Computed values

[r2SCAN+rVV10] Ag(111) on N-ended MoN(11−20) (δ-MoN structure): work of separation W_sep = 1.07 J/m², W_adh (upper limit 2 × metal surface energy) = 1.07 J/m², wetting angle = 97.7 deg, equilibrium interfacial distance d0 = 1.63 Å
[r2SCAN+rVV10] fcc Al(110)/orthorhombic BaCu2Se2(100) interface, lattice match 2 (remark: this method failed a lab check: work of separation): work of separation W_sep = 1.74 J/m²
[r2SCAN+rVV10 with HSE06 band edges] cubic RbH(100)/cubic MgAl2O4(100) heterojunction: valence band offset of RbH with respect to MgAl2O4 = 3.17 eV, conduction band offset of RbH with respect to MgAl2O4 = -0.195 eV
[r2SCAN+rVV10] tetragonal Pb2ZrTiO6(100) [perovskite (110)]/orthorhombic LaYO3(100) interface: work of separation W_sep = 2.58 J/m², d_min (film–substrate) = 1.96 Å, dipole-induced potential shift at the interface = 0.863 eV
[r2SCAN+rVV10 with HSE06 band edges] cubic GaP(110)/CaFe2O4-type SrIn2O4(001) heterojunction: valence band offset of GaP with respect to SrIn2O4 = 1.72 eV, conduction band offset of GaP with respect to SrIn2O4 = 0.442 eV
[DFT (r2SCAN)] FeSi-type RuSi [P213], (201) surface: γ_surf = 2.33 J/m²
[r2SCAN+rVV10] cubic BaMoO3(100)/hexagonal BaAgP(10-10) interface: d_min (film–substrate) = 2.22 Å, dipole-induced potential shift at the interface = -0.0958 eV
[r2SCAN+rVV10 with HSE06 band edges] trigonal MgO2H2(0001)/hexagonal GaS(0001) heterojunction: valence band offset of MgO2H2 with respect to GaS = 0.479 eV, conduction band offset of MgO2H2 with respect to GaS = 4.74 eV
[r2SCAN+rVV10] CuPd(110) on a Sc2O3(110) substrate: equilibrium interfacial distance d0 = 2.04 Å
[r2SCAN+rVV10] I4/mmm In(001) on P21/m Ta2Se3(10-1): work of separation W_sep = 0.573 J/m², d_min (film–substrate) = 3.08 Å, ΔΦ (In relative to Ta2Se3) = -0.581 eV
[DFT (r2SCAN)] ordered Ba3Sb0.5P1.5 [#122]: electronic contribution to the dielectric constant from r2SCAN = 10.01
[r2SCAN+rVV10] bcc Nb(110)/cubic La2O3(110) interface (remark: this method failed a lab check: work of separation): work of separation W_sep = 1.43 J/m²
[HSE06 with spin-orbit coupling where it matters, at 300 K] In5P3S3 [Pmm2]: m*_DOS,e (HSE06) = 0.16 m₀
[r2SCAN with HSE06 band edges] film of Ru2Si on BeTe(110) (remark: this method failed a lab check: a barrier's change between two contacts on one III–V crystal; this method failed a lab check: a barrier's change between two nitrides or other such compounds on Si or Ge): electron injection barrier = 1.31 eV, hole injection barrier = 1.10 eV
[r2SCAN+rVV10] ZnAs2O4 bilayer: ideal work of separation = 0.356 J/m², tangential interface stiffness (Kt) = 24.1 GPa/nm, interlayer gap between outermost atomic planes = 2.93 Å
[r2SCAN+rVV10] R-3m Ti8C5(01-15) on I4/mmm MoSi2(101): work of separation W_sep = 2.99 J/m², d_min (film–substrate) = 1.92 Å, ΔΦ (Ti8C5 relative to MoSi2) = -1.26 eV
[r2SCAN+rVV10 with HSE06 band edges] tetragonal ZnCN2(110)/cubic GaAs(110) heterojunction: valence band offset of ZnCN2 with respect to GaAs = -2.07 eV, conduction band offset of ZnCN2 with respect to GaAs = 1.55 eV
[r2SCAN+rVV10] anti-ThCr2Si2-type Gd2BiO2(101)/orthorhombic AlGaN2(100) [wurtzite (11-20)] interface (remark: this method failed a lab check: work of separation): work of separation W_sep = 1.79 J/m²
[r2SCAN+rVV10] cubic YMg(110)/orthorhombic AlInN2(100) [wurtzite (11-20)] interface: d_min (film–substrate) = 2.10 Å, dipole-induced potential shift at the interface = 0.256 eV
[r2SCAN+rVV10] orthorhombic P(010)/tetragonal SnO2(100) interface: work of separation W_sep = 0.340 J/m², d_min (film–substrate) = 3.05 Å, dipole-induced potential shift at the interface = -1.43 eV
[r2SCAN+rVV10] P-4m2 InGaSb2(100) [zincblende (110)] on I-42d AgAlTe2(101): work of separation W_sep = 0.510 J/m², d_min (film–substrate) = 2.70 Å, dipole-induced potential shift at the interface = -0.252 eV
[r2SCAN+rVV10 with HSE06 band edges] antiperovskite K3OI(100)/cubic ZnSe(110) heterojunction: valence band offset of K3OI with respect to ZnSe = 1.12 eV, conduction band offset of K3OI with respect to ZnSe = 1.14 eV
[r2SCAN+rVV10 with HSE06 band edges] rhombohedral LiCoO2(10-14)/trigonal SrGeTeO6(11-20) heterojunction, lattice match 2: valence band offset of LiCoO2 with respect to SrGeTeO6 = 1.80 eV, conduction band offset of LiCoO2 with respect to SrGeTeO6 = 0.802 eV
[r2SCAN+rVV10] cubic Si(100)/trigonal MgO2H2(0001) interface: work of separation W_sep = 0.241 J/m², d_min (film–substrate) = 2.47 Å, dipole-induced potential shift at the interface = 0.595 eV